Computed values

## one added water molecule (whole or as two hydroxyls) in amorphous Ga-Zn oxide (Ga:Zn = 1:5), at a site beside a void where it rests at charge 0 as two hydroxyls, with O bonded to Zn at 1.94 Å, Zn at 2.01 Å, Zn at 2.36 Å, and O bonded to Zn at 2.12 Å, Zn at 2.13 Å, Zn at 2.14 Å
HISS results
remark: a learned potential made the glass; not checked against measurements, and a related check on crystals missed; one site in one model
energy as two hydroxyls less that as the whole molecule: -0.74 eV

## one added water molecule (whole or as two hydroxyls) in amorphous In-Zn oxide (In:Zn = 1:1), at a site beside a void where it rests at charge 0 as two hydroxyls, with O bonded to Zn at 1.98 Å, Zn at 2.08 Å, In at 2.32 Å, and O bonded to Zn at 2.03 Å, Zn at 2.03 Å, In at 2.24 Å
DD-PBE0 results
remark: a learned potential made the glass; not checked against measurements, and a related check on crystals missed; one site in one model; includes a lasting rearrangement of the glass
energy as two hydroxyls less that as the whole molecule: -1.61 eV

## one added water molecule (whole or as two hydroxyls) in amorphous In-Ga oxide (In:Ga = 2:1), at a site beside a void where it rests at charge 0 as a whole molecule, with O bonded to In at 2.39 Å
HSE results
remark: a learned potential made the glass; not checked against measurements, and a related check on crystals missed; one site in one model
energy as two hydroxyls less that as the whole molecule: 0.02 eV

## one added water molecule (whole or as two hydroxyls) in amorphous In-Ga oxide (In:Ga = 1:1), at a site beside a void where it rests at charge 0 as two hydroxyls, with O bonded to In at 2.16 Å, In at 2.31 Å, In at 2.50 Å, and O bonded to Ga at 1.95 Å, In at 2.35 Å, In at 2.38 Å
DD-PBE0 results
remark: a learned potential made the glass; not checked against measurements, and a related check on crystals missed; one site in one model
energy as two hydroxyls less that as the whole molecule: -0.43 eV

## H2O impurity (one molecule, intact or as two OH) in amorphous 1:1:2 In-Ga-Zn oxide, at a site beside a void where it rests at charge 0 as two hydroxyls, with O bonded to Zn at 1.94 Å, Zn at 2.00 Å, In at 2.35 Å, and O bonded to Zn at 2.05 Å, In at 2.21 Å
HSE results
remark: a learned potential made the glass; not checked against measurements, and a related check on crystals missed; one site in one model; includes a lasting rearrangement of the glass
energy as two hydroxyls less that as the whole molecule: -0.97 eV

## one added water molecule (whole or as two hydroxyls) in amorphous InGaZnO4 (cooled at 3 K/ps), at a site beside a void where it rests at charge 0 as two hydroxyls, with O bonded to Ga at 1.91 Å, Zn at 2.01 Å, Zn at 2.09 Å, and O bonded to Ga at 2.01 Å, In at 2.26 Å
HSE results
remark: a learned potential made the glass; not checked against measurements, and a related check on crystals missed; one site in one model
energy as two hydroxyls less that as the whole molecule: -1.19 eV

## H2O impurity (one molecule, intact or as two OH) in amorphous 1:3:2 In-Ga-Zn oxide, at a site beside a void where it rests at charge 0 as two hydroxyls, with O bonded to Zn at 2.03 Å, Zn at 2.07 Å, In at 2.17 Å, and O bonded to Zn at 1.98 Å, Ga at 2.03 Å
r²SCAN results
remark: a learned potential made the glass; not checked against measurements, and a related check on crystals missed; one site in one model; includes a lasting rearrangement of the glass
energy as two hydroxyls less that as the whole molecule: -0.39 eV

## one added water molecule (whole or as two hydroxyls) in amorphous In-Ga oxide (In:Ga = 1:5), at a site beside a void where it rests at charge 0 as two hydroxyls, with O bonded to Ga at 1.85 Å, Ga at 2.17 Å, and O bonded to Ga at 1.87 Å, Ga at 1.94 Å
HSE results
remark: a learned potential made the glass; not checked against measurements, and a related check on crystals missed; one site in one model
energy as two hydroxyls less that as the whole molecule: -0.10 eV

## H2O impurity (one molecule, intact or as two OH) in amorphous 3:1:1 In-Ga-Zn oxide, at a site beside a void where it rests at charge 0 as two hydroxyls, with O bonded to In at 2.15 Å, In at 2.18 Å, Zn at 2.24 Å, and O bonded to In at 2.12 Å, In at 2.29 Å
HSE06 (relaxed in HSE06) results
remark: a learned potential made the glass; not checked against measurements, and a related check on crystals missed; one site in one model
energy as two hydroxyls less that as the whole molecule: -0.49 eV

## one added water molecule (whole or as two hydroxyls) in amorphous In-Zn oxide (In:Zn = 1:2), at a site beside a void where it rests at charge 0 as two hydroxyls, with O bonded to Zn at 1.95 Å, In at 2.19 Å, Zn at 2.29 Å, and O bonded to Zn at 1.96 Å, Zn at 1.98 Å, Zn at 2.46 Å
HSE06 (relaxed in HSE06) results
remark: a learned potential made the glass; not checked against measurements, and a related check on crystals missed; one site in one model
energy as two hydroxyls less that as the whole molecule: -1.12 eV

## H2O impurity (one molecule, intact or as two OH) in amorphous 2:3:1 In-Ga-Zn oxide, at a site beside a void where it rests at charge 0 as two hydroxyls, with O bonded to Ga at 1.85 Å, Ga at 2.09 Å, and O bonded to Ga at 1.91 Å, Zn at 2.09 Å
DD-PBE0 results
remark: a learned potential made the glass; not checked against measurements, and a related check on crystals missed; one site in one model
energy as two hydroxyls less that as the whole molecule: -0.60 eV

## one added water molecule (whole or as two hydroxyls) in amorphous In-Zn oxide (In:Zn = 2:1), at a site beside a void where it rests at charge 0 as two hydroxyls, with O bonded to Zn at 2.05 Å, In at 2.16 Å, In at 2.22 Å, and O bonded to Zn at 1.93 Å, In at 2.12 Å
HSE06 (relaxed in HSE06) results
remark: a learned potential made the glass; not checked against measurements, and a related check on crystals missed; one site in one model; the glass itself moved as HSE06 relaxed it
energy as two hydroxyls less that as the whole molecule: -0.21 eV

## H2O impurity (one molecule, intact or as two OH) in amorphous 1:4:1 In-Ga-Zn oxide, at a site beside a void where it rests at charge 0 as two hydroxyls, with O bonded to Ga at 1.97 Å, In at 2.19 Å, and O bonded to Ga at 1.97 Å, Ga at 2.04 Å, Zn at 2.44 Å
DD-PBE0 results
remark: a learned potential made the glass; not checked against measurements, and a related check on crystals missed; one site in one model; includes a lasting rearrangement of the glass
energy as two hydroxyls less that as the whole molecule: -0.24 eV

## one added water molecule (whole or as two hydroxyls) in amorphous In-Ga-Zn oxide (In:Ga:Zn = 1:3:6), at a site beside a void where it rests at charge 0 as two hydroxyls, with O bonded to Zn at 1.93 Å, Zn at 1.93 Å, and O bonded to Ga at 1.86 Å, Zn at 1.92 Å
HISS results
remark: a learned potential made the glass; not checked against measurements, and a related check on crystals missed; one site in one model; includes a lasting rearrangement of the glass
energy as two hydroxyls less that as the whole molecule: -0.84 eV

## one added water molecule (whole or as two hydroxyls) in amorphous In-Ga-Zn oxide (In:Ga:Zn = 5:1:6), at a site beside a void where it rests at charge 0 as two hydroxyls, with O bonded to In at 2.18 Å, In at 2.29 Å, In at 2.34 Å, and O bonded to Zn at 1.98 Å, In at 2.18 Å
HISS results
remark: a learned potential made the glass; not checked against measurements, and a related check on crystals missed; one site in one model; includes a lasting rearrangement of the glass
energy as two hydroxyls less that as the whole molecule: -0.52 eV

## H2O impurity (one molecule, intact or as two OH) in amorphous 1:1:4 In-Ga-Zn oxide, at a site beside a void where it rests at charge 0 as two hydroxyls, with O bonded to Zn at 2.11 Å, In at 2.26 Å, and O bonded to Zn at 1.97 Å, Zn at 2.08 Å, Zn at 2.18 Å
HISS results
remark: a learned potential made the glass; not checked against measurements, and a related check on crystals missed; one site in one model; includes a lasting rearrangement of the glass
energy as two hydroxyls less that as the whole molecule: -0.72 eV

## one added water molecule (whole or as two hydroxyls) in amorphous In-Zn oxide (In:Zn = 5:1), at a site beside a void where it rests at charge 0 as two hydroxyls, with O bonded to In at 2.12 Å, In at 2.12 Å, In at 2.19 Å, and O bonded to Zn at 2.13 Å, Zn at 2.15 Å, In at 2.16 Å
r²SCAN results
remark: a learned potential made the glass; not checked against measurements, and a related check on crystals missed; one site in one model
energy as two hydroxyls less that as the whole molecule: -0.46 eV

## one added water molecule (whole or as two hydroxyls) in amorphous Ga-Zn oxide (Ga:Zn = 1:1), at a site beside a void where it rests at charge 0 as two hydroxyls, with O bonded to Ga at 1.85 Å, Zn at 1.99 Å, Zn at 2.49 Å, and O bonded to Ga at 1.98 Å, Zn at 2.01 Å, Zn at 2.09 Å
HSE06 (relaxed in HSE06) results
remark: a learned potential made the glass; not checked against measurements, and a related check on crystals missed; one site in one model; includes a lasting rearrangement of the glass
energy as two hydroxyls less that as the whole molecule: -0.26 eV

## one added water molecule (whole or as two hydroxyls) in amorphous Ga-Zn oxide (Ga:Zn = 5:1), at a site beside a void where it rests at charge 0 as two hydroxyls, with O bonded to Ga at 1.97 Å, Ga at 2.08 Å, Ga at 2.11 Å, and O bonded to Ga at 1.86 Å, Ga at 2.15 Å
DD-PBE0 results
remark: a learned potential made the glass; not checked against measurements, and a related check on crystals missed; one site in one model
energy as two hydroxyls less that as the whole molecule: -0.19 eV

## one added water molecule (whole or as two hydroxyls) in amorphous In-Ga oxide (In:Ga = 1:2), at a site beside a void where it rests at charge 0 as two hydroxyls, with O bonded to Ga at 1.85 Å, Ga at 1.87 Å, and O bonded to In at 2.18 Å, In at 2.22 Å, Ga at 2.25 Å
HSE results
remark: a learned potential made the glass; not checked against measurements, and a related check on crystals missed; one site in one model
energy as two hydroxyls less that as the whole molecule: -0.47 eV

## one added water molecule (whole or as two hydroxyls) in amorphous In-Zn oxide (In:Zn = 1:3), at a site beside a void where it rests at charge 0 as two hydroxyls, with O bonded to Zn at 2.05 Å, Zn at 2.10 Å, In at 2.15 Å, and O bonded to Zn at 2.04 Å, Zn at 2.08 Å, Zn at 2.10 Å
DD-PBE0 results
remark: a learned potential made the glass; not checked against measurements, and a related check on crystals missed; one site in one model
energy as two hydroxyls less that as the whole molecule: -0.46 eV

## H2O impurity (one molecule, intact or as two OH) in amorphous 3:1:2 In-Ga-Zn oxide, at a site beside a void where it rests at charge 0 as two hydroxyls, with O bonded to Zn at 2.05 Å, In at 2.23 Å, In at 2.36 Å, and O bonded to In at 2.07 Å, In at 2.15 Å
HSE results
remark: a learned potential made the glass; not checked against measurements, and a related check on crystals missed; one site in one model
energy as two hydroxyls less that as the whole molecule: -0.33 eV

## one added water molecule (whole or as two hydroxyls) in amorphous In-Ga-Zn oxide (In:Ga:Zn = 10:1:1), at a site beside a void where it rests at charge 0 as two hydroxyls, with O bonded to In at 2.12 Å, In at 2.14 Å, and O bonded to In at 2.12 Å, In at 2.18 Å
DD-PBE0 results
remark: a learned potential made the glass; not checked against measurements, and a related check on crystals missed; one site in one model
energy as two hydroxyls less that as the whole molecule: -0.73 eV

## H2O impurity (one molecule, intact or as two OH) in amorphous 3:2:1 In-Ga-Zn oxide, at a site beside a void where it rests at charge 0 as two hydroxyls, with O bonded to Ga at 1.85 Å, In at 2.07 Å, and O bonded to Ga at 1.98 Å, In at 2.22 Å, In at 2.53 Å
HISS results
remark: a learned potential made the glass; not checked against measurements, and a related check on crystals missed; one site in one model
energy as two hydroxyls less that as the whole molecule: -0.68 eV